When Mg solute at the (202̄1)[12̄10] symmetrical tilt grain boundary in hcp Ru (solute swapped for a Ru atom 1.2 Å from the plane of the boundary, one per 0.72 nm² of boundary area) is calculated with r2SCAN (remark: this method missed its lab check), the solute binding energy relative to a substitutional site in bulk Ru, negative if bound is -0.11 eV.